1. CaCsHF2 in P4/mmm: r2SCAN0 calculated largest eigenvalue gap in the neighborhood of the Fermi level 6.618 eV, calculated HOMO-LUMO gap 6.618 eV